Computed values

C₂H₅ adsorbed on the θ-phase CuAl₂ (101) surface, Al/Cu-terminated, simulation cell of 1.41 nm² in the surface plane / r2SCAN+rVV10//rev-vdW-DF2 (remark: not checked against measurements) / mean formation energy per adsorbate (7.1 per nm², against CH4(g) and H2(g)): 1.35 eV
adlayer of MoCp on Si-terminated Mo5Si3(110), simulation cell of 1.01 nm² in the surface plane / RPBE//rev-vdW-DF2 (remark: not checked against measurements; a forced packing, past saturation) / mean formation energy per adsorbate (5.0 per nm², against Mo(s), CH4(g) and H2(g)): 7.33 eV
an adlayer of atomic Cl on Al/Cu-terminated η2-CuAl(001) (axes b < c < a), 1.23 nm² cell / RPBE//rev-vdW-DF2 (remark: not checked against measurements) / mean formation energy per adsorbate (0.8 per nm², against Cl2(g)): -2.42 eV / mean formation energy per adsorbate (4.1 per nm², against Cl2(g)): -2.24 eV / mean formation energy per adsorbate (5.7 per nm², against Cl2(g)): -2.05 eV
adlayer of EtCp on Al-terminated NiAl(100), simulation cell of 1.0 nm² in the surface plane / optB88-vdW//rev-vdW-DF2 (remark: not checked against measurements) / mean formation energy per adsorbate (1.0 per nm², against CH4(g) and H2(g)): 4.58 eV / mean formation energy per adsorbate (2.0 per nm², against CH4(g) and H2(g)): 4.66 eV / mean formation energy per adsorbate (3.0 per nm², against CH4(g) and H2(g)): 4.87 eV / mean formation energy per adsorbate (4.0 per nm², against CH4(g) and H2(g)): 5.56 eV
atomic-O-covered Al-terminated D023-ZrAl₃(110) surface, simulation cell of 1.47 nm² in the surface plane / optB88-vdW//rev-vdW-DF2 (remark: not checked against measurements) / mean formation energy per adsorbate (0.7 per nm², against O2(g)): -4.43 eV
Cp/Ti₅Si₃(0001) (Si/Ti-terminated), simulation cell of 1.44 nm² in the surface plane / RPBE//rev-vdW-DF2 (remark: not checked against measurements) / mean formation energy per adsorbate (2.1 per nm², against CH4(g) and H2(g)): 5.68 eV / mean formation energy per adsorbate (3.5 per nm², against CH4(g) and H2(g)): 6.54 eV / mean formation energy per adsorbate (4.2 per nm², against CH4(g) and H2(g)): 6.80 eV
atomic hydrogen overlayer on the rhodium (100) surface, simulation cell of 1.16 nm² in the surface plane / rev-vdW-DF2 / mean formation energy per adsorbate (0.9 per nm², against H2(g)): -0.52 eV / mean formation energy per adsorbate (2.6 per nm², against H2(g)): -0.52 eV / mean formation energy per adsorbate (5.2 per nm², against H2(g)): -0.52 eV / mean formation energy per adsorbate (7.7 per nm², against H2(g)): -0.51 eV / mean formation energy per adsorbate (10.3 per nm², against H2(g)): -0.50 eV / mean formation energy per adsorbate (13.8 per nm², against H2(g)): -0.50 eV
adlayer of PtCp on Pt(111), simulation cell of 1.69 nm² in the surface plane / rev-vdW-DF2 (remark: not checked against measurements; lies above a mixture of thinner and denser layers in rev-vdW-DF2) / mean formation energy per adsorbate (1.8 per nm², against Pt(s), CH4(g) and H2(g)): 5.20 eV / mean formation energy per adsorbate (3.0 per nm², against Pt(s), CH4(g) and H2(g)): 5.37 eV
Ir(100) slab with a CN adsorbate layer, simulation cell of 1.19 nm² in the surface plane / RPBE//rev-vdW-DF2 (remark: lies above a mixture of thinner and denser layers in rev-vdW-DF2) / mean formation energy per adsorbate (10.9 per nm², against CH4(g), NH3(g) and H2(g)): 3.27 eV
acac-covered Al-terminated Ni₂Al₃(10-11) surface, 1.21 nm² cell, acac: acetylacetonate / rev-vdW-DF2 (remark: not checked against measurements; a forced packing, past saturation) / mean formation energy per adsorbate (4.1 per nm², against CH4(g), H2O(g) and H2(g)): 3.24 eV